Formula & Case & Theory & Remark & Ground-state Bader charge of Mo [e] & q$_{Bader}$(Mo) with the core hole (hole charge included) [e] \\
\hline
clean Mo(110) & surface Mo atom (bonded to 10 Mo, and to 2 C and Pt of the adsorbate; 0.1 Å above the adsorbate-free surface's top heavy atom) beside intact adsorbed Pt(MeCp)Me3, θ = 0.89 nm⁻² & r²SCAN on r²SCAN+rVV10 geometries & partly dissociated, with a bond stretched by over 18% & 0.36 & -0.09 \\